Computed values

Formula & System & Method & Remark & Result \\
\hline
zinc-blende GaSb & W$_\text{Ga}$, each chemical potential set to the energy per atom of the pure element & HSE06 & an unsure finite-size correction; a hybrid suits this metal reservoir poorly; not checked against measurements & formation energy (E$_F$ = E$_g$/2) 4.07 eV; most stable charge state with the Fermi level at midgap 0.00 e; energy of formation for net charge +1 with the electron chemical potential at the VBM 3.71 eV; energy of formation for net charge 0 with the electron chemical potential at the VBM 4.07 eV; energy of formation for net charge -1 with the electron chemical potential at the VBM 4.87 eV \\
the reaction Rh(acac)(CO)2* → Rh(acac)(CO)* + CO* on Al/Rh-terminated RhAl(110) & acac: acetylacetonate & harmonic transition-state theory on r2SCAN+rVV10//rev-vdW-DF2 & the same calculation in rev-vdW-DF2 missed its lab check on barriers & log10(k$_f$/s⁻¹) at 200 °C 8.2; log10(k$_f$/s⁻¹) at 300 °C 9.2; log10(k$_f$/s⁻¹) at 400 °C 10.0; log10 of the reverse rate coefficient in s⁻¹ per surface site at 300 °C, for unit coverages of the reacting species 1.5; log10 of the reactive uptake coefficient per gas-surface collision at T = 300 °C 0.0 \\
one vanadium atom on an unsupported InSe monolayer with one selenium vacancy on the upper side & - & rev-vdW-DF2 on r2SCAN+rVV10 geometries & not checked against measurements; leaving the opening costs more & ΔE‡ for passage through the sheet from the most stable site 1.54 eV \\
dried amorphous SiO2, with strained, exposed Si and 1.4 free OH per nm² & intact adsorbed MeOH, coverage 0.69 per nm² & r2SCAN on r2SCAN+rVV10 geometries & one small patch, and a learned potential made the glass; the surface is metastable, as it has a lower form & vacuum-level shift upon adsorption (vs. the adsorbate-free surface) -0.86 eV \\
a-InZnO (In:Zn = 1:5) & O atom (bonded to 1 In and 3 Zn; 3.20 Å from the defect) at interstitial H (charge -1; as a hydroxyl; nearest metals Zn at 2.3 Å, Zn at 2.3 Å, Zn at 2.6 Å, Zn at 2.7 Å and Zn at 2.9 Å) & LAK on r2SCAN geometries & such values missed their lab check; a learned potential made the glass; it may ionize in a larger cell; metals trap two of the electrons, and in HSE06 such forms are almost never as stable as charge +1 & ¹⁷O quadrupolar coupling constant C_Q -2.72 MHz \\
gas-phase dissociation GeH2(tBu)⁺ → GeH2⁺ (as loosely held pieces) + tBu & - & ωB97M-V//ωB97X-D3(BJ) & not checked against measurements & energy change on dissociation at 0 K 3.52 eV \\
HfAl$_2$O$_5$ (amorphous) & reaction Hf-O + H2O → Hf-OH + H-O of one molecule with one Hf-O bond, single 2.07 Å bond chosen for low E$_{TS}$, 7 O around the attacked Hf, 2 Al and 1 Hf around the leaving O, whose other bonds make 103° and 104° with this one & PBE0-D3(BJ) on r2SCAN+rVV10 geometries & a learned potential made the glass; the attacked bond doesn't fully break & theoretical supercell bandgap at the Γ point in the transition state 6.42 eV; theoretical Γ-point band gap of the product supercell 6.46 eV \\
gas-phase dissociative ionization e⁻ + BF3(PMe3) → BF3 + PMe3⁺ + 2 e⁻ & - & ωB97M-V//ωB97X-D3(BJ) & not checked against measurements & minimum energy thermochemically required for the reaction at 0 K 8.44 eV \\